Simulation summary

With DFT (PBEsol), we obtain for a sheet of ZrSSe (+1% biaxial strain in its plane) an avg. NN distance r_NN of 2.594 Å, a thickness d from the bottommost to the topmost atom of 2.990 Å, a d_min(Se–first shell) of 2.688 Å and a maximum first-shell bond length around selenium of 2.688 Å.